Simulation summary

- SiTeS [C2/m]: HSE calculated Eg (direct) 2.55 eV
- (101)-oriented melilite-type distrontium magnesium disilicate surface: r²SCAN ionization energy 5.4 eV
- ScTe₅ [P1̄], temperature: 300: r2SCAN+rVV10 maximum directional lattice thermal conductivity at 300 K from the Boltzmann transport equation with r2SCAN 1.06 W/mK, r2SCAN-BTE orientationally averaged lattice thermal conductivity at 300 K in the isotopically pure limit 0.75 W/mK, four-phonon scattering rate of heat-carrying phonons normalized to their total rate at 300 K (Boltzmann equation, r2SCAN functional) 10.1 %, phonon mean free path at 50% cumulative lattice thermal conductivity at 300 K (BTE, r2SCAN) 20.0 nm, κph,a (300 K, r2SCAN BTE) 0.66 W/mK, κL along b at 300 K (r2SCAN, phonon BTE) 0.90 W/mK
- Cr₃MnGa₂ [P4mm], no spin: r²SCAN K0 215 GPa